Computed values

[GLLB-SC] AuCl in P42/ncm (remark: doubtful): electron effective mass = 1.83 electron masses
[MACE-MPA-0 (machine-learned potential)] rhombohedral ordered AlP₀.₅As₀.₅ in R3m, No. 160: shear modulus (Hill average) = 39.02 GPa, Young's modulus (Hill average) = 102.4 GPa, elastic constant C11 = 152.0 GPa, elastic constant C12 = 64.47 GPa, elastic constant C13 = 55.80 GPa, elastic constant C33 = 162.4 GPa